DFT results

At the LAK ΔSCF on r²SCAN geometries level, the O atom (of those within 4 Å) whose 1s level changes most at an O vacancy holding one H (charge -1; with two electrons trapped on metals) in non-crystalline In–Ga–Zn oxide with [In]:[Ga]:[Zn] = 3:1:1 (remark: not checked against measurements; a learned potential made the glass; most sites may ionize in a larger cell; some sites include a lasting rearrangement of the glass; most sites are probably less stable than at charge +1) shows an O 1s binding energy shift scatter (1σ, 9 sites) of 0.53 eV.
At the LAK ΔSCF on r²SCAN geometries level, the O atom (of those within 4 Å) whose 1s level changes most at an O vacancy holding one H (charge -1; with two electrons trapped on metals) in non-crystalline In–Ga–Zn oxide with [In]:[Ga]:[Zn] = 1:3:6 (remark: not checked against measurements; a learned potential made the glass; some sites may ionize in a larger cell; some sites aren't minima in HSE06; some sites include a lasting rearrangement of the glass; most sites are probably less stable than at charge +1) shows an O 1s binding energy shift scatter (1σ, 12 sites) of 0.45 eV.
According to HSE06 ΔSCF on r²SCAN geometries, the O atom (of those within 4 Å) whose 1s level changes most at an O vacancy holding one H (charge -1; with two electrons trapped on metals) in non-crystalline In–Ga–Zn oxide with [In]:[Ga]:[Zn] = 1:4:1 (remark: not checked against measurements; a learned potential made the glass; some sites may ionize in a larger cell; some sites include a lasting rearrangement of the glass; most sites are probably less stable than at charge +1) has an O 1s binding energy shift scatter (1σ, 6 sites) of 0.37 eV.
At the LAK ΔSCF on r²SCAN geometries level, a hydroxyl's O at interstitial H (charge +1) in a-In-Ga-O (cation ratio In:Ga = 2:1) (remark: a learned potential made the glass; some sites include a lasting rearrangement of the glass) shows an O 1s binding energy shift scatter (1σ, 8 sites) of 0.35 eV.
At the HSE06 ΔSCF on r²SCAN geometries level, the O atom (of those within 4 Å) whose 1s level changes most at an O vacancy holding one H (charge -1; with two electrons trapped on metals) in amorphous Ga-Zn oxide (Ga:Zn = 1:1) (remark: not checked against measurements; a learned potential made the glass; most sites are probably less stable than at charge +1) shows an O 1s binding energy shift scatter (1σ, 6 sites) of 0.63 eV.
According to r²SCAN ΔSCF, the O atom (of those within 4 Å) whose 1s level changes most at an O vacancy holding one H (charge +1) in low-density amorphous InGaZnO<sub>4</sub> (4.75 g/cm³) (remark: not checked against measurements; a learned potential made the glass; some sites include a lasting rearrangement of the glass) has an O 1s binding energy shift scatter (1σ, 23 sites) of 0.35 eV.
At the r²SCAN ΔSCF level, a hydroxyl's O at interstitial H (charge +1) in non-crystalline In–Ga–Zn oxide with [In]:[Ga]:[Zn] = 2:3:1 (remark: a learned potential made the glass; some sites include a lasting rearrangement of the glass) shows an O 1s binding energy shift scatter (1σ, 8 sites) of 0.36 eV.
According to r²SCAN ΔSCF, the O atom (of those within 4 Å) whose 1s level changes most at an O vacancy holding one H (charge -1; with two electrons trapped on metals) in amorphous In-Ga oxide (In:Ga = 3:1) (remark: not checked against measurements; a learned potential made the glass; most sites may ionize in a larger cell; some sites include a lasting rearrangement of the glass; most sites are probably less stable than at charge +1) has an O 1s binding energy shift scatter (1σ, 9 sites) of 0.43 eV.